## Na$_2$HPO$_4$ (disodium phosphate) (space group P2$_1$/c, monoclinic)
DFT-r2SCAN results
static dielectric constant ε$_0$: 6.4

## Ca3Ti2O7 (space group Cmc21)
DFT-r2SCAN results
powder SHG coefficient: 3.30 pm/V
max. d$_{SHG}$ (all polarizations parallel): 4.79 pm/V
Miller's delta: 0.056 pm/V